Computed values

At the PBE+D3 level, an isolated sheet of Sr₂SbPSe₆ (remark: doubtful: it includes the strain energy of another functional's geometry) shows a mixing energy relative to isostructural SrSbSe₃ and SrPSe₃ sheets of 10.78 meV atom⁻¹.